Simulation summary

We ran r2SCAN+rVV10 on one H2O molecule in Si32P4O74 model of phosphosilicate glass with one phosphorus atom per eight silicon atoms (at one cell's lowest site, centred 2.3 Å from the nearest atom of the undisturbed glass, closest contact H to O 2.00 Å, at rest) (remark: the glass is a bond-switching model) and found that its harmonic vibrational frequency of the guest's 7th highest mode with the glass atoms frozen is 340 cm^-1, its harmonic vibrational frequency of the guest's 8th highest mode with the glass atoms frozen is 240 cm^-1 and its harmonic vibrational frequency of the guest's 9th highest mode with the glass atoms frozen is 210 cm^-1.